PBEsol gives Li2AgAsSeS3 in Cm a reciprocal of the direction-averaged inverse hole effective mass of 1.345 m_e, a G_VRH of 12.49 GPa, a Hill Young's modulus EH of 33.90 GPa, a maximum zone-centre vibrational frequency of the computational cell of 416.6 cm-1, an enthalpy of mixing ΔH_mix from the I-42m end members Li2AgAsS4 and Li2AgAsSe4 of 0.961 meV atom⁻¹ and a VRH Poisson's ratio of 0.357. OFR2 predicts that ordered HfS0.5Se1.5 in P2_1/m has a reciprocal of the direction-averaged inverse hole effective mass of 0.288 m_e. PBEsol predicts that ordered Mg0.5Cd0.125Hg0.125Zn0.25Se in Pm has a reciprocal of the direction-averaged inverse hole effective mass of 0.294 m_e and an enthalpy of mixing ΔH_mix from the R3m end members Mg2HgZnSe4 and Mg2CdZnSe4 of 0.081 meV atom⁻¹. PBEsol gives ordered LaTa0.5Nb0.5O4 in C2 (remark: doubtful) a reciprocal of the direction-averaged inverse hole effective mass of 2.100 m_e. PBEsol predicts that K3RbCdP2 in R3m has a reciprocal of the direction-averaged inverse hole effective mass of 2.113 m_e, a G_VRH of 8.08 GPa, a Hill Young's modulus EH of 20.96 GPa, a maximum zone-centre vibrational frequency of the computational cell of 344.3 cm-1, an enthalpy of mixing ΔH_mix from the R-3m end members Rb4CdP2 and K4CdP2 of 2.124 meV atom⁻¹ and a VRH Poisson's ratio of 0.297. BEEF-vdW predicts that K3InBr4 in I4/mmm has a reciprocal of the direction-averaged inverse hole effective mass of 0.477 m_e. r2SCAN+D4 gives Al2B3P4As in R3m a reciprocal of the direction-averaged inverse hole effective mass of 0.396 m_e. PBEsol gives Cu2HgSiS4 in I-42m a reciprocal of the direction-averaged inverse hole effective mass of 0.326 m_e, a G_VRH of 30.44 GPa, a Hill Young's modulus EH of 81.59 GPa, a c11 of 112.8 GPa and a c12 of 75.45 GPa. r2SCAN gives CdInPSe in R3m a reciprocal of the direction-averaged inverse hole effective mass of 0.179 m_e. HSE06 predicts that ordered CdSe0.5S0.5 in Pmc2_1 has a reciprocal of the direction-averaged inverse hole effective mass of 0.405 m_e. optB88-vdW gives Na2LaYTe2S2 in P2/m (remark: doubtful) a reciprocal of the direction-averaged inverse hole effective mass of 0.516 m_e. r2SCAN+D3(BJ) predicts that a sheet of MnS2O6F2 in P-3 (1 monolayer) (remark: doubtful) has a reciprocal of the direction-averaged inverse hole effective mass of 3.954 m_e. r2SCAN-L gives InPS2Se2 in C2 a reciprocal of the direction-averaged inverse hole effective mass of 0.744 m_e. HSE06 predicts that LiGaS2 in I-42d has a reciprocal of the direction-averaged inverse hole effective mass of 0.603 m_e. SCAN+rVV10 gives ordered W0.5Mo0.5STe in P2/m a reciprocal of the direction-averaged inverse hole effective mass of 0.942 m_e. TASK predicts that a sheet of H2P2ZrO6 in P-3 (1 monolayer) has a reciprocal of the direction-averaged inverse hole effective mass of 5.490 m_e. HSE06 gives In3AlAs4 in Fmm2 a reciprocal of the direction-averaged inverse hole effective mass of 0.134 m_e. r2SCAN+D3(BJ) gives ordered HfS1.2Se0.8 in C2/m a reciprocal of the direction-averaged inverse hole effective mass of 0.325 m_e. r2SCAN predicts that Nb2SnO6 in C2/m has a reciprocal of the direction-averaged inverse hole effective mass of 1.780 m_e. r2SCAN predicts that Ba3AlInO6 in Cmcm has a reciprocal of the direction-averaged inverse hole effective mass of 1.252 m_e and an enthalpy of mixing ΔH_mix from the I4/mmm end members Ba3In2O6 and Ba3Al2O6 of -15.16 meV atom⁻¹. LAK gives InAl2P2Sb in I-4m2 a reciprocal of the direction-averaged inverse hole effective mass of 0.270 m_e. PBEsol gives LiBaBiICl5 in P1 (remark: doubtful) a reciprocal of the direction-averaged inverse hole effective mass of 1.976 m_e. PBEsol predicts that Y4CuAg3Se8 in P3m1 has a reciprocal of the direction-averaged inverse hole effective mass of 0.399 m_e and an enthalpy of mixing ΔH_mix from the P3m1 end members YCuSe2 and YAgSe2 of 4.724 meV atom⁻¹. r2SCAN+D3(BJ) gives HgTeCl in P-1 a reciprocal of the direction-averaged inverse hole effective mass of 0.297 m_e.